substitutional N on the O site near the a-SiO$_2$/a-InGaZnO$_4$ interface, model 2, 1.5 Å from interface 1 on the amorphous InGaZnO$_4$ side
functional: TASK
remark: one site in one model; includes a wider rearrangement of the stack; an unsure charge correction; the same calculation in HSE06 missed its lab check
thermodynamic charge-state transition energy (+5/+1) measured from the valence band top of amorphous InGaZnO$_4$: 1.07 eV